Formula; Symmetry; Functional; Remark; Energy of mixing from BaAl2B2O7 and BaSc2B2O7 in the R32 structure [meV/atom]
AlB2BaO7Sc; R3; HSE06; doubtful: it includes the strain energy of another functional's geometry; 4.748